DFT results

According to DFT (PBEsol), the (010) surface of Sc3InGaN5 in Imm2 (9.0 Å film) has an electron affinity of 3.21 eV.